Task: estimate the BLYP result for ScTiO (#129).
Answer: formation energy -2.08 eV per atom